Calculated properties

* reaction Cu(hfac)(vtms)(g) + 21/8 O3(g) → Cu(s) + vtms(g) + 5/4 CF4(g) + 7/8 CO2(g) + 23/8 CO(g) + 21/8 O2(g) + HF(g), hfac: hexafluoroacetylacetonate, vtms: vinyltrimethylsilane, SiC5H12: r2SCAN+rVV10//rev-vdW-DF2 (remark: this method missed its lab check, putting depositions too far uphill) electronic reaction energy -7.80 eV, reaction free energy with each gas at 1 bar (200 °C) -12.54 eV, reaction free energy with each gas at 1 bar (300 °C) -13.47 eV, reaction free energy with each gas at 1 bar (400 °C) -14.38 eV
* reaction HfCl4(g) + 5/2 Si2Cl6(g) + 3/2 H2(g) → HfSi(s) + 4 SiCl4(g) + 3 HCl(g): optB88-vdW//rev-vdW-DF2 (remark: this method missed its lab check, putting depositions too far uphill) electronic reaction energy 3.44 eV, reaction free energy with each gas at 1 bar (200 °C) 2.34 eV, reaction free energy with each gas at 1 bar (300 °C) 2.13 eV, reaction free energy with each gas at 1 bar (400 °C) 1.92 eV